{"compound": "Bi2Ge3Te6", "space_group": "#160", "method": "r2SCAN+rVV10", "rms vibrational amplitude of bismuth along a single axis at T = 298 K [Å]": 0.120, "rms vibrational amplitude of germanium along a single axis at T = 298 K [Å]": 0.131, "rms vibrational amplitude of tellurium along a single axis at T = 298 K [Å]": 0.117}
{"compound": "GaPdZnO4", "space_group": "#12", "method": "r²SCAN", "rms vibrational amplitude of zinc along a single axis at T = 298 K [Å]": 0.078, "rms vibrational amplitude of palladium along a single axis at T = 298 K [Å]": 0.061, "rms vibrational amplitude of gallium along a single axis at T = 298 K [Å]": 0.071, "rms vibrational amplitude of oxygen along a single axis at T = 298 K [Å]": 0.078}
{"compound": "Lu2CdS4", "space_group": "Fd-3m", "method": "r²SCAN", "rms vibrational amplitude of lutetium along a single axis at T = 298 K [Å]": 0.095, "rms vibrational amplitude of cadmium along a single axis at T = 298 K [Å]": 0.106, "rms vibrational amplitude of sulfur along a single axis at T = 298 K [Å]": 0.095}
{"compound": "W2NiLi2O8", "space_group": "#2", "method": "r2SCAN+U", "rms vibrational amplitude of lithium along a single axis at T = 298 K [Å]": 0.113, "rms vibrational amplitude of nickel along a single axis at T = 298 K [Å]": 0.071, "rms vibrational amplitude of tungsten along a single axis at T = 298 K [Å]": 0.060, "rms vibrational amplitude of oxygen along a single axis at T = 298 K [Å]": 0.079}
{"compound": "orthorhombic TiY2O5", "space_group": "#62", "method": "r²SCAN", "rms vibrational amplitude of yttrium along a single axis at T = 298 K [Å]": 0.064, "rms vibrational amplitude of titanium along a single axis at T = 298 K [Å]": 0.059, "rms vibrational amplitude of oxygen along a single axis at T = 298 K [Å]": 0.078}
{"compound": "SrBi6O4(PO4)4", "space_group": "P-1", "method": "r²SCAN", "rms vibrational amplitude of strontium along a single axis at T = 298 K [Å]": 0.098, "rms vibrational amplitude of bismuth along a single axis at T = 298 K [Å]": 0.089, "rms vibrational amplitude of phosphorus along a single axis at T = 298 K [Å]": 0.077, "rms vibrational amplitude of oxygen along a single axis at T = 298 K [Å]": 0.104}
{"compound": "SrB2S4", "space_group": "#14", "method": "r²SCAN", "rms vibrational amplitude of strontium along a single axis at T = 298 K [Å]": 0.118, "rms vibrational amplitude of boron along a single axis at T = 298 K [Å]": 0.091, "rms vibrational amplitude of sulfur along a single axis at T = 298 K [Å]": 0.095}
{"compound": "TiYSbO6", "space_group": "#163", "method": "r²SCAN", "rms vibrational amplitude of yttrium along a single axis at T = 298 K [Å]": 0.072, "rms vibrational amplitude of titanium along a single axis at T = 298 K [Å]": 0.071, "rms vibrational amplitude of antimony along a single axis at T = 298 K [Å]": 0.060, "rms vibrational amplitude of oxygen along a single axis at T = 298 K [Å]": 0.078}